DFT results

compound, theory, shortest distance to an Zn atom at the transition state of the lowest-barrier hop [angstrom], vertical distance above the clean surface's outermost atom at the saddle of the minimum-barrier hop [angstrom], Bader charge at the transition state for the most favourable hop [e], magnitude of the adatom's Hirshfeld spin moment at the transition state of the lowest-barrier hop [μ_B]
isolated Cu adatom on Zn(0001), r2SCAN+rVV10, 2.35, 1.76, -0.14, 0.00